crystal, symmetry, method, result
CaSnO2S, "P4mm, #99", HSE06, calculated energy gap 1.81 eV
YCuPb, "P6_3mc, #186", r2SCAN, Y-4d N(EF) per eV per Y atom 0.23; Cu-3d N(EF) per eV per Cu atom 0.032; Pb-6s N(EF) per eV per Pb atom 0.003; Pb-6p N(EF) per eV per Pb atom 0.069
MnSbPoO6, "Cc, #9", r²SCAN+U shifted to the HSE06 gap, c-axis refractive index at 589 nm 2.34; na(589 nm) 2.39; refractive index at 589 nm for light polarized along b 2.42
vanadyl arsenate, "Cc, #9", r²SCAN shifted to the HSE06 gap, optical absorption edge at 1 μm⁻¹ (direct transitions only) 3.77 eV; calculated energy difference ΔE (absorption onset minus band gap) 0.10 eV; optical absorption edge at 10 μm⁻¹ (direct transitions only) 4.04 eV; absorption coefficient at 589 nm from direct transitions 0.00 per μm; photovoltaic efficiency limit of a 0.5 μm film from direct optical transitions 0.4 %
TmNiAl2, "Cmcm, #63", r2SCAN, "plasma frequency 4.05 eV; vF,rms 5.25 ×10⁵ m/s; product of resistivity and mean free path 17.0 ×10⁻¹⁶ Ω m²; min. plasma freq. 3.21 eV; maximum plasma frequency 4.94 eV; ρλ product along the best axis 11.8 ×10⁻¹⁶ Ω m²"
La5RuGa2, "Pbam, #55", r2SCAN, volume-specific absorption cross-section σ_abs/V of a small sphere in H₂O (400–700 nm) 16 μm²/μm³; volume-specific absorption cross-section σ_abs/V of a small sphere in H₂O (700–1350 nm) 5.1 μm²/μm³
RhCu6, R-3m, r2SCAN, occupation n_4d per Rh atom 8.7; barycentre of the filled part of the Rh 4d band referenced to the Fermi energy -2.26 eV; occupation n_3d per Cu atom 9.8; barycentre of the filled part of the Cu 3d band referenced to the Fermi energy -2.80 eV
RbAtF, "I4/mmm, #139", r²SCAN+rVV10, effective hole mass parallel to the ab plane 0.58 mₑ
Rb3Tl3PbO8, "R-3m, #166", r2SCAN, calculated energy gap 1.33 eV
Bi2MgRhO6, P21/c, r2SCAN, Bi-6s N(EF) per eV per Bi atom 0.050; Bi-6p N(EF) per eV per Bi atom 0.039; Rh-4d N(EF) per eV per Rh atom 0.99; O-2p N(EF) per eV per O atom 0.18
K4V2O3(SO4)4, "P-1, #2", r2SCAN, shear elastic modulus 10.3 GPa; elastic modulus 26.7 GPa; Poisson coefficient 0.30; volumetric mass density 2.60 g cm⁻³; incompressibility K 22.5 GPa; universal anisotropy factor AU 0.44
RbTlRe2O8, P-3m1, r²SCAN+rVV10, energy separation between the two highest valence bands 0.80 eV
Pd6Au5In, "Cmmm, #65", r2SCAN, Im ε_inter at ħω = 3 eV 9.6; Im ε_inter at ħω = 5 eV 5.1
CoIr3, "P4/mmm, #123", r2SCAN, average interband ε₂ between 800 and 2500 nm 79
ZrBi2, "I4/mcm, #140", r²SCAN+rVV10, Bi–Bi nearest-neighbor distance 3.05 angstrom; distance between the nearest zirconium and bismuth atoms 3.12 angstrom
ScZr4Te8, "R-3m, #166", r²SCAN+rVV10, average Bader charge of Sc 1.62 e; average Bader charge of Zr 1.68 e; average Bader charge of Te -1.04 e
Mg4IrSn, "P-1, #2", r2SCAN, ρλ figure of merit along the worst transport axis 46.2 ×10⁻¹⁶ Ω m²
LaLuCu2O2S2, P4mm, r²SCAN shifted to the HSE06 gap, calculated energy difference ΔE (absorption onset minus band gap) 0.06 eV; optical absorption edge at 10 μm⁻¹ (direct transitions only) 3.57 eV; absorption coefficient at 589 nm from direct transitions 0.00 per μm; photovoltaic efficiency limit of a 0.5 μm film from direct optical transitions 11.9 %
Zn3GaO4, I-42m, r2SCAN, unscreened Drude plasma frequency ħω_p 3.94 eV; smallest principal Drude plasma energy ħω_p 3.89 eV; lowest plasmon frequency 2.11 eV; width of the transparent window on the high-energy side of the plasmon 3.01 eV; −Re(ε)/Im(ε) at a wavelength of 633 nm 2.2; solar absorptance of an opaque sample 41 %
Zr3NbSn2C2, P3m1, r2SCAN, elastic tensor component C11 227 GPa; elastic tensor component C12 81.8 GPa; elastic tensor component C13 106 GPa; elastic tensor component C33 257 GPa; elastic tensor component C44 100 GPa; elastic tensor component C14 -0.4 GPa
TaNbIr2Ge2, "Pm, #6", r²SCAN with spin–orbit coupling, spin splitting of the valence band 14 meV; valence-band spin-splitting coefficient α 0.23 eV Å; conduction-band spin splitting 0.00 meV
KFe(CO3)2, "R-3, #148", r²SCAN+U, conduction-band effective mass 8.00 mₑ
Th2N2S, "P-3m1, #164", HSE06, calculated Eg^dir 2.61 eV; calculated SOC-corrected band gap 2.34 eV; calculated minimum direct band gap with spin-orbit coupling 2.57 eV
C13H16N4O3, "P-1, #2", r²SCAN+rVV10, electron DOS effective mass 6.0 mₑ; effective conduction band density of states (300 K) 3.7e+20 cm^-3; energy of the next conduction band above the lowest one 0.18 eV; hole effective mass mp* 27 mₑ; mdh* 12 mₑ; effective density of states at the valence band edge at 300 K 1e+21 cm^-3
C6H8Cl2N4, "C2/c, #15", r²SCAN+rVV10, electron DOS effective mass 17 mₑ; effective conduction band density of states (300 K) 1.7e+21 cm^-3; energy of the next conduction band above the lowest one 0.00 eV; hole effective mass mp* 2.5 mₑ; mdh* 3.3 mₑ; effective density of states at the valence band edge at 300 K 1.5e+20 cm^-3
La2Co3, "Immm, #71", r2SCAN, magnetic moment per atom 0.00 μB per atom
Ca5AgGa4, "P4/mmm, #123", r2SCAN, average QTAIM atomic volume of Ca 14.9 Å3; average QTAIM atomic volume of Ag 34.6 Å3; average QTAIM atomic volume of Ga 33.8 Å3
EuIrAgH6, "F-43m, #216", r2SCAN, opposite-spin valence band edge below the VBM 2.95 eV; conduction band edge splitting ΔEc between spin channels 0.15 eV
BiZnO3, "R3, #146", r²SCAN with spin–orbit coupling, spin splitting of the valence band 2 meV; conduction-band spin splitting 0.00 meV; spin-splitting parameter α of the conduction band 0.07 eV Å
MgZr2TaN4, "P2/m, #10", r2SCAN, N(EF) with SOC 0.26 per eV per atom; spin-orbit-corrected cohesive energy E_coh 6.53 eV atom⁻¹
La2Pt7Al12, "P-6, #174", r2SCAN, La-5d N(EF) per eV per La atom 0.47; La-4f N(EF) per eV per La atom 0.050; Pt-5d N(EF) per eV per Pt atom 0.13; Al-3p N(EF) per eV per Al atom 0.19
Dy3NiAlS7, "P6_3, #173", r2SCAN, Al quadrupolar coupling magnitude 0.669 MHz; highest nuclear quadrupole resonance frequency of aluminum 0.201 MHz